Computed values

The (101) surface of PtGaSi (P4/nmm) was studied in DFT (PBE), where its adsorption energy of H by PBE equals -0.23 eV, its adsorption energy of CO by PBE equals -0.54 eV and its adsorption energy of H less that of CO by PBE equals 0.31 eV.